First-principles data

Crystal & Symmetry & Method & Density [g/cm³] & Energy above competing phases [meV/atom] & Cohesive energy [eV/atom] & States at Fermi level [per eV per atom] \\
\hline
TiNb$_2$S$_6$ & P6$_3$/mcm, hexagonal & r²SCAN+rVV10 & 4.04 & 75 & 5.35 & 0.33 \\
K$_3$Fe$_2$Co$_{10}$As$_{36}$ & P$\bar{3}$, trigonal & DFT (r2SCAN) & 6.83 & 22 & 3.48 & 0.25 \\